Task: estimate the r²SCAN+SOC result for Ta9O21(AsO4) (space group I-4, no. 82).
Answer: valence spin splitting 3 meV and conduction spin splitting 0.00 meV

Task: estimate the r²SCAN+U result for Eu2Mn(BO3)2 (space group C2/m, no. 12).
Answer: calculated least direct gap 0.34 eV

Q: What does r2SCAN meta-GGA give for CaZrTaIr2 (space group I-4m2, no. 119)?
A: The plasma frequency is 3.49 eV, the rms Fermi velocity is 4.32 ×10⁵ m/s, the resistivity times mean free path is 18.5 ×10⁻¹⁶ Ω m², the lowest plasma frequency is 3.41 eV, the highest plasma frequency is 3.64 eV and the resistivity times mean free path along best axis is 15.9 ×10⁻¹⁶ Ω m².

Task: estimate the r²SCAN+rVV10 result for Cu(O2)F (space group C2221, no. 20).
Answer: shear modulus 37.1 GPa, Young's modulus 95.3 GPa, Poisson ratio 0.29, density 4.66 g/cm³, hydrostatic bulk modulus 56.7 GPa and universal anisotropy index 5.8